Simulation summary

Calculations on N3SbTh3 in #12 with G₀W₀@r2SCAN (with r2SCAN's spin-orbit coupling added) yield a minimum vertical band gap from one-shot GW with spin-orbit coupling of 1.66 eV and a computed difference between the direct and fundamental band gaps (G0W0+SOC) of 0.34 eV.
Calculations on the (110) face of Ni4Sb2Zr in #136 (spin-restricted) with LDA yield an E_surf of 1.39 J m-2.
With r2SCAN, we obtain for C3ReW2 in #189 a net magnetic moment μ of 0.00 μB per atom.
With r2SCANh, with r2SCAN's spin-orbit correction, we obtain for Ga13In2O24Rh in #1 (wavelength: 405, thickness: 1000, diameter: 30, bias: 2, gap: own, bands: semilocal) a computed photodiode Eg of 2.70 eV.
With r2SCAN, we obtain for AlIPd4Zn in #123 a ΔHf of -0.45 eV per atom.
Calculations on C2F33N2OP5 in #160 with r2SCAN yield a clamped-ion permittivity ε∞ computed with the r2SCAN functional of 1.74.
Calculations on Co2NiTi in #123 with r2SCAN yield a maximum on-site magnetic moment of 1.36 μB, a magnetization of 0.46 T and an absolute value of the spin polarization at EF of 88 %.
Calculations on a neutral oxygen-site vacancy in defect pyrochlore O13Pb4Ru4 (O-rich growth conditions) with r2SCAN yield a ΔEf of 3.25 eV.
Calculations on MnGaO3 in Ibca with r2SCAN yield a ρ_calc of 5.63 g/cm^3, an E_compound − E_competing phases of 10 meV/atom and an atomisation energy per atom of 4.99 eV per atom.
Calculations on InAlF4 in C2/c with r2SCAN yield a cell volume per atom of 13.4 Å³ per atom.
Calculations on Mo7O24Te in #1 with r2SCAN yield a cell volume per atom of 12.9 Å³ per atom.
With r2SCAN, we obtain for the (133) surface of Hf3GeSi5 in Cmcm an electron work function of 4.42 eV.